{"formula": "ordered TiSnS2.5Te1.5", "sg": "Pm, No. 6", "case": "Cl at the S position (site 4 of 5), 20% Cl substitution", "xc": "LDA", "N(E) within ~0.4 eV of E_F [states/eV per atom]": 0.353}
{"formula": "hcp silver", "case": "(0001)-oriented surface, 11.7 Å thick film", "xc": "PBEsol", "remark": "doubtful", "N(E) within ~0.2 eV of E_F [states/eV per atom]": 0.293}